First-principles data

W3Se2S12 [P1] was studied in r2SCAN+D4, where its E_form equals -0.44 eV per atom.

Fe4Ni2Pt intermetallic [Cmmm, orthorhombic] was studied in r²SCAN, where its E_form equals -0.16 eV per atom.

TiTaCo6 intermetallic [Fm-3m, cubic] was studied in GGA-PBEsol, where its E_form equals -0.28 eV per atom.

Within r2SCAN+rVV10, ScSb3Te6 [P21/c, monoclinic] is found to have an E_form of -0.46 eV per atom.